Calculated properties

## murdochite-type MnNi$_{6}$O$_{8}$
r2SCAN+U results
compression modulus: 185 GPa

## Sb(N3)Cl4 (P21/c)
r2SCAN+rVV10 results
formation energy from the elements: -0.30 eV atom⁻¹

## GeTe$_{2}$ (germanium ditelluride) (P2$_{1}$/c, No. 14), temperature: 900, bands: hse06, carriers: holes, doping: 19
r2SCAN's bands fitted to HSE06's (with spin-orbit coupling) results
input bandgap (HSE06+SOC): 0.36 eV

## Hf$_{3}$LiSi$_{3}$ (C2/m, No. 12)
r²SCAN results
calculated band gap: 0.00 eV

## Fe6IrSi (P4/mmm), (102) surface
r²SCAN results
surface energy per unit area: 2.42 J/m^2

## tetragonal perovskite strontium stannate
r²SCAN results
formation energy from the elements: -2.48 eV atom⁻¹

## γ-cobalt metavanadate (P$\bar{1}$, No. 2)
Meep, on r2SCAN+U with the gap of HSE06 results
WGP ER (λ = 365 nm): 7.2 dB
WGP transmittance at 365 nm: 85 %

## SnTe$_{5}$(10$\bar{1}$) slab (P2/m, No. 10)
r2SCAN+rVV10 results
vacuum work function: 4.70 eV

## NiMo$_{2}$WB$_{3}$ (Cmcm, No. 63)
r2SCAN, with independent particles results
extinction coefficient k of the film at 193 nm: 2.42
film refractive index at 193 nm: 2.02
thickness needed to block 193 nm light to OD 3: 43 nm

## BiSc$_{2}$P (R$\bar{3}$m, No. 166)
r²SCAN results
shear modulus μ: 43 GPa
modulus of elasticity in tension: 110 GPa

## Al$_{6}$Ti$_{7}$ (R$\bar{3}$m, No. 166)
r²SCAN results
volumetric mass density: 3.86 g cm⁻³
energy above the lowest-energy combination of other phases: 69 meV atom⁻¹
E$_{coh}$ per atom: 4.53 eV atom⁻¹
DOS at E$_{F}$: 0.59 per eV per atom

## MgSb$_{4}$Se$_{7}$ (P$\bar{3}$m1, No. 164), temperature: 900, bands: hse06, carriers: holes, doping: 19
r2SCAN's bands fitted to HSE06's (with spin-orbit coupling) results
input bandgap (HSE06+SOC): 0.37 eV

## Zn(OH)2 (P212121)
HSE06+D3 results
calculated band gap: 4.94 eV

## ZrTi3C4 (Cmmm)
G0W0 from r2SCAN results
G0W0 quasiparticle lifetime of electrons 2 eV above the Fermi level: 18.4 fs
electron inelastic mean free path λ at 2 eV in the G0W0 approximation: 8.1 nm
electron inelastic mean free path λ at 5 eV in the G0W0 approximation: 1.2 nm
hot-hole lifetime at 2 eV (G0W0): 16.6 fs
inelastic mean free path (IMFP) of 2 eV holes from G₀W₀: 7.0 nm

## InAlSe2 (I4/mcm)
HSE06 results
calculated band gap: 0.23 eV

## ordered ZnTe$_{0.75}$S$_{0.25}$ (Pmn2$_{1}$, No. 31)
HSEsol results
calculated smallest valence-to-conduction band separation at the same k-point: 2.30 eV
calculated band gap in the presence of spin-orbit coupling: 2.08 eV
volumetric mass density: 5.50 g cm⁻³
energy above the lowest-energy combination of other phases: 27 meV atom⁻¹

## Ga$_{2}$Ba$_{3}$O$_{6}$ (Cmc2$_{1}$, No. 36), no spin
r²SCAN results
formation energy from the elements: -2.59 eV atom⁻¹

## CdP$_{4}$ (cadmium tetraphosphide) (P2$_{1}$/c, No. 14)
r2SCAN+rVV10 results
magnetization M: 0.00 Bohr magnetons per atom

## double perovskite MoNiBa$_{2}$O$_{6}$
r2SCAN+U results
Λ$_{50}$ (r2SCAN+U phonon BTE, 300 K): 32.1 nm
Γ$_{4ph}$/Γ$_{total}$ of heat-carrying phonons at 300 K (r2SCAN+U, BTE): 6.9 %
enhancement of lattice thermal conductivity by isotopic purification at 300 K (r2SCAN+U): 1.61 %

## K2Zn3S4 (Ibam)
r²SCAN results
cell volume per atom: 22.8 Å³ per atom

## ordered ZnTe$_{0.5}$Se$_{0.5}$ (P$\bar{4}$m2, No. 115)
PBEsol, with HSE06's band energies results
weighted electron mobility μ(m*$_{DOS}$/m$_{e}$)^(3/2): 48 cm²/(V s)
mobility of electrons along the unique axis c of a uniaxial crystal: 960 cm²/(V s)

## MgGeP2 (I-42d)
r²SCAN results
largest eigenvalue of κ$_{lat}$ (r2SCAN, phonon BTE, T = 300 K): 25.84 W/mK

## stannite-type CZGS
r²SCAN results
formation energy from the elements: -0.56 eV atom⁻¹

## Sr3Ga2O6 (I4/mmm)
Boltzmann equation in r2SCAN results
max/min LTC anisotropy at 300 K (DFT-r2SCAN + BTE): 1.37
minimum principal component of κ$_{ph}$(300 K) from the BTE at the r²SCAN level: 4.52 W/mK
r2SCAN average phonon linewidth-to-frequency ratio at 300 K: 3.0 %
κ$_{l}$,avg (300 K, phonon BTE, r2SCAN): 5.64 W/mK

## Be$_{2}$Ge$_{2}$As$_{3}$P (C2, No. 5)
r2SCAN+rVV10 results
volumetric mass density: 4.58 g cm⁻³
energy above the lowest-energy combination of other phases: 3 meV atom⁻¹
E$_{coh}$ per atom: 3.84 eV atom⁻¹

## ordered UGa$_{1.5}$Al$_{0.5}$ (P$\bar{6}$m2, No. 187)
r²SCAN results
cell volume per atom: 21.5 Å³ per atom

## PuNi3-type Ni$_{3}$Y
r²SCAN results
shear modulus μ: 60 GPa
modulus of elasticity in tension: 157 GPa

## GaBe$_{2}$CuSe$_{4}$ (I$\bar{4}$2m, No. 121)
HSE06 results
formation energy from the elements: -0.76 eV atom⁻¹

## MgZn4O5 (P3m1)
Slack's formula on r2SCAN's elastic constants results
lattice thermal conductivity at 300 K from the Slack model: 1.8 W/mK

## Th4OsBi3 (P2/c), (010) surface
r2SCAN+rVV10 results
surface energy per unit area: 1.03 J/m^2

## BaNiO2 (Cmcm)
HSE06, with r2SCAN's spin-orbit correction results
calculated photodiode band gap: 2.68 eV

## Ba(O$_{2}$)$_{2}$ (barium superoxide) (C2/c, No. 15)
r2SCAN+rVV10 results
cell volume per atom: 14.1 Å³ per atom